HSE06 predicts that NaLa₂OsO₆ [P2₁/c] has a mean AM spin splitting at the HSE06 level of 0.0141 eV.

PBEsol+DMFT at 600 K with a fixed double counting predicts that low-temperature Mn₄Al₁₁ has a magnetic-ion PDOS normalized to the total DOS at the poorer DMFT gap edge (0 when the gap is absent or determined by a wide band) of 0.00 %.